Calculated properties

dimanganese arsenide [#129] was studied in PET-OMat-S (machine-learned potential), where its formation energy equals -0.19 eV per atom.
Within GGA-PBEsol, In6AlAs7 [I-4m2] is found to have a formation energy of -0.22 eV per atom.
Ni4TlTi3O12 [#148] was studied in PBE+U, where its formation energy equals -2.00 eV per atom.
ordered Sn0.125Si0.875C [#156] was studied in GGA-PBE, where its formation energy equals -0.06 eV per atom.
MoReTi2S8 [#156] was studied in PBE+D3(BJ), where its formation energy equals -0.99 eV per atom.
Within r²SCAN, Pb2SbVO6 [#38] (remark: doubtful: it includes the strain energy of another functional's geometry) is found to have a formation energy of -1.71 eV per atom.
cubic barium stannate [#221] was studied in GGA-PBEsol, where its formation energy equals -2.30 eV per atom.
Within PET-OMat-S (machine-learned potential), TiSi2C2Sn [#156] is found to have a formation energy of 0.10 eV per atom.
Within MS2, ZrWC [Ima2] (remark: doubtful: it includes the strain energy of another functional's geometry) is found to have a formation energy of 0.11 eV per atom.
rhenium ditelluride [#205] was studied in revPBE (remark: doubtful: it includes the strain energy of another functional's geometry), where its formation energy equals 0.27 eV per atom.
Within r²SCAN, cubic PbHfO3 [Pm-3m] (started as Pmmm) is found to have a formation energy of -2.72 eV per atom.
Within LDA, PbAg2Te3 [#9] (remark: doubtful: it includes the strain energy of another functional's geometry) is found to have a formation energy of 0.03 eV per atom.